Computed values

PBEsol run on trigonal ZrWN (space group P3m1), at the lattice parameters of TiWN finished: ρ(300 K) = 13 micro-ohm cm